Calculations on cubic TaAl [Pm-3m, cubic] with PBE yield a density of states within about 0.2 eV of the Fermi level of 0.991 states/eV per atom, a Drude plasma energy (mean over directions) of 6.095 eV and a resistivity times mean free path, ρλ (mean over directions) of 7.019 10⁻¹⁶ Ω m².
Calculations on fluorite-type LaH2 [Fm-3m, cubic] with PW91 yield a density of states within about 0.2 eV of the Fermi level of 0.321 states/eV per atom and a mean Fermi velocity of 5.039 10⁵ m/s.
Calculations on cubic SbAl3As4 [P-43m, cubic] with r2SCAN yield a density of states within about 0.2 eV of the Fermi level of 0.225 states/eV per atom.
With r2SCAN, we obtain for tetragonal WRuRhAl [P4mm, tetragonal] a density of states within about 0.2 eV of the Fermi level of 0.577 states/eV per atom, a mean Fermi velocity of 5.357 10⁵ m/s, a Drude plasma energy (mean over directions) of 6.023 eV, a Drude plasma energy (in the basal plane) of 6.219 eV, a Drude plasma energy (along c) of 5.612 eV and a resistivity times mean free path, ρλ (mean over directions) of 8.132 10⁻¹⁶ Ω m².
Calculations on AlB2-type MoB2 (at 20 GPa) with LDA yield a density of states within about 0.2 eV of the Fermi level of 0.452 states/eV per atom and a mean Fermi velocity of 6.954 10⁵ m/s.
Calculations on hexagonal close-packed Mg with PBE yield a density of states within about 0.2 eV of the Fermi level of 0.432 states/eV per atom, a Drude plasma energy (mean over directions) of 7.774 eV, a Drude plasma energy (in the basal plane) of 7.597 eV, a Drude plasma energy (along c) of 8.117 eV, a resistivity times mean free path, ρλ (mean over directions) of 9.355 10⁻¹⁶ Ω m² and a resistivity times mean free path, ρλ (in the basal plane) of 9.639 10⁻¹⁶ Ω m².
Calculations on orthorhombic BaSi [Cmcm, orthorhombic] with PBE yield a density of states within about 0.2 eV of the Fermi level of 0.328 states/eV per atom and a mean Fermi velocity of 3.276 10⁵ m/s.
With PBEsol, we obtain for tetragonal Hf2MoNbN4 [I-4m2, tetragonal] a density of states within about 0.2 eV of the Fermi level of 0.526 states/eV per atom.